First-principles data

According to r²SCAN, tetragonal NdRuSi<sub>3</sub> (space group I4mm, #107) has a mean atoms-in-molecules (AIM) charge on Nd of 1.57 e, a mean atoms-in-molecules (AIM) charge on Ru of -1.52 e and a mean atoms-in-molecules (AIM) charge on Si of -0.02 e.